Calculated properties

Within DFT-r2SCAN, a neutral missing tungsten atom (v_W) in NbWMoCo₅ (space group Amm2, no. 38) (32-atom host supercell) (remark: doubtful) is found to have a mean outward shift of the defect site's first shell of neighbours of -0.046 Å and a largest shift of a host atom of 0.211 Å.
Within DFT-r2SCAN, a neutral missing indium atom (v_In) in barium indate (Ba₂In₂O₅) (space group C2/c, no. 15) (36-atom host supercell) is found to have a mean outward shift of the defect site's first shell of neighbours of 0.175 Å and a largest shift of a host atom of 0.761 Å.
A neutral tin-on-lead antisite (Sn_Pb) in PbBi₂SnO₆ (space group R3̄, no. 148) (40-atom host supercell) was studied in DFT-r2SCAN, where its mean outward shift of the defect site's first shell of neighbours equals -0.036 Å and its largest shift of a host atom equals 0.041 Å.
Within DFT-r2SCAN, a neutral missing fluorine atom (v_F) in PdF2-type cobalt(II) fluoride (24-atom host supercell) (remark: not the ground state) is found to have a mean outward shift of the defect site's first shell of neighbours of 0.053 Å and a largest shift of a host atom of 0.405 Å.
A neutral missing phosphorus atom (v_P) in Ga₃NP₂ (space group I4̄m2, no. 119) (30-atom host supercell) was studied in DFT-r2SCAN, where its mean outward shift of the defect site's first shell of neighbours equals -0.269 Å and its largest shift of a host atom equals 0.425 Å.
A neutral missing palladium atom (v_Pd) in Rh₂Pd (space group P3̄m1, no. 164) (27-atom host supercell) was studied in DFT-r2SCAN, where its mean outward shift of the defect site's first shell of neighbours equals -0.039 Å and its largest shift of a host atom equals 0.067 Å.
Within DFT-PBEsol, a neutral missing chlorine atom (v_Cl) (8-fold site) in α-Gd₂NCl₃ (24-atom host supercell) is found to have a mean outward shift of the defect site's first shell of neighbours of 0.021 Å and a largest shift of a host atom of 0.053 Å.
A neutral Zr vacancy in Sc2ZrAl6 (space group P6/mmm) (54-atom cell) was studied in DFT-r2SCAN, where its mean outward shift of the defect site's first shell of neighbours equals -0.087 Å and its largest shift of a host atom equals 0.137 Å.
Within DFT-r2SCAN, a neutral Rh-on-Zn antisite (site 3 of 3) in ZrRh3Zn2 (space group P-3m1) (36-atom cell) is found to have a mean outward shift of the defect site's first shell of neighbours of 0.006 Å and a largest shift of a host atom of 0.233 Å.
Within DFT-HSE06, a neutral missing aluminum atom (v_Al) in Ga₅AlN₆ (space group Pmm2, no. 25) (48-atom host supercell) is found to have a mean outward shift of the defect site's first shell of neighbours of 0.235 Å and a largest shift of a host atom of 0.242 Å.
Within DFT-r2SCAN, a neutral missing cadmium atom (v_Cd) (site 2 of 2) in Cd₂HgZnS₄ (space group P1, no. 1) (32-atom host supercell) is found to have a mean outward shift of the defect site's first shell of neighbours of -0.173 Å and a largest shift of a host atom of 0.229 Å.
Within DFT-r2SCAN, a neutral missing oxygen atom (v_O) (site 1 of 2) in MgIn₂HfO₆ (space group R3, no. 146) (40-atom host supercell) is found to have a mean outward shift of the defect site's first shell of neighbours of -0.048 Å and a largest shift of a host atom of 0.511 Å.
Within DFT-r2SCAN, a neutral tin-on-silicon antisite (Sn_Si) in SnGeSi (space group P3̄m1, no. 164) (24-atom host supercell) is found to have a mean outward shift of the defect site's first shell of neighbours of 0.157 Å and a largest shift of a host atom of 0.178 Å.
A neutral missing oxygen atom (v_O) in Cs₅CuO₂Te (space group P4/mmm, no. 123) (36-atom host supercell) was studied in DFT-r2SCAN, where its mean outward shift of the defect site's first shell of neighbours equals 0.189 Å and its largest shift of a host atom equals 0.243 Å.
Within DFT-r2SCAN, a neutral manganese-on-cobalt antisite (Mn_Co) in V₃Mn₂Co (space group P4/mmm, no. 123) (24-atom host supercell) (remark: doubtful) is found to have a mean outward shift of the defect site's first shell of neighbours of 0.004 Å and a largest shift of a host atom of 0.010 Å.
A neutral missing tungsten atom (v_W) in Zr₃WN₆ (space group Cmc2₁, no. 36) (40-atom host supercell) was studied in DFT-PBEsol, where its mean outward shift of the defect site's first shell of neighbours equals -0.450 Å and its largest shift of a host atom equals 1.807 Å.
Within DFT-PBEsol, a neutral missing fluorine atom (v_F) in NaAgF₂ (space group P6₃/mmc, no. 194) (32-atom host supercell) is found to have a mean outward shift of the defect site's first shell of neighbours of -0.075 Å and a largest shift of a host atom of 0.237 Å.
A neutral missing zirconium atom (v_Zr) in ordered Hf₀.₅Zr₀.₅O₂ (space group I4₁md, no. 109) (48-atom host supercell) was studied in DFT-HSE06 (remark: doubtful: the result may have an error that comes from the set-up or the analysis), where its mean outward shift of the defect site's first shell of neighbours equals 0.009 Å.
Within DFT-r2SCAN, a neutral missing oxygen atom (v_O) (4-fold site) in SrNbO₃ (space group I4/mcm, no. 140) (40-atom host supercell) is found to have a mean outward shift of the defect site's first shell of neighbours of -0.056 Å and a largest shift of a host atom of 0.149 Å.
A neutral S vacancy (site 1 of 6) in NbWS3Se (space group P3m1) (48-atom cell) was studied in r2SCAN+rVV10, where its mean outward shift of the defect site's first shell of neighbours equals -0.040 Å and its largest shift of a host atom equals 0.041 Å.
Within r2SCAN+rVV10, a neutral missing tantalum atom (v_Ta) in PdTa₂Te₆ (space group C2/m, no. 12) (27-atom host supercell) is found to have a mean outward shift of the defect site's first shell of neighbours of -0.020 Å and a largest shift of a host atom of 0.508 Å.
Within DFT-r2SCAN, a neutral missing oxygen atom (v_O) (site 3 of 3) in Sc₅NO₅ (space group C2/m, no. 12) (33-atom host supercell) is found to have a mean outward shift of the defect site's first shell of neighbours of 0.035 Å and a largest shift of a host atom of 0.073 Å.
Within DFT-r2SCAN, a neutral missing silicon atom (v_Si) in YPd₇Si₂ (space group I4/mmm, no. 139) (30-atom host supercell) is found to have a mean outward shift of the defect site's first shell of neighbours of -0.030 Å and a largest shift of a host atom of 0.079 Å.
A neutral Fe vacancy (site 3 of 4) in rhombohedral Y2Fe17N3 (space group R-3m) (44-atom cell) was studied in DFT-r2SCAN, where its mean outward shift of the defect site's first shell of neighbours equals 0.022 Å and its largest shift of a host atom equals 0.123 Å.